Simulation summary

gaseous Hf(NH2)2(NMe2)2 | PBE0-D3(BJ) | d_min(Hf-N), central atom to ligand: 2.031 Å | maximum Hf-N distance between the central atom and its ligands: 2.038 Å | IAO partial charge of the central Hf atom: 1.42 e | atoms-in-molecules (AIM) charge of the central Hf atom: 2.48 e